DFT results

Formula	Case	Theory	Remark	Smallest bond length d(Pd–Pd) [Å]	Maximum Pd–Pd bond length [Å]	Substrate–adsorbate bond distance d(Pd–N) [Å]
uncovered (111) face of palladium	surface Pd atom (bonded to 9 Pd, and to N of the adsorbate; 0.2 Å above the adsorbate-free surface's top heavy atom; one of 2 alike) beside the adsorbed product of the step Ti(NMe2)4 → Ti(NMe2)3* + NMe2*, coverage 0.95 per nm²	r2SCAN+rVV10	the product may have lower forms	2.70	2.90	2.19